{"compound": "LiVRuSi", "space_group": "F-43m", "method": "DFT (PBEsol)", "bulk modulus [GPa]": 193}